Simulation summary

* tetragonal Ir4Ga3Si [P4/mmm]: GGA-PBEsol incompressibility 242 GPa
* rhombohedral NaO3At [R3c]: PBEsol0 highest zone-center phonon frequency of the computed cell 758.5 cm-1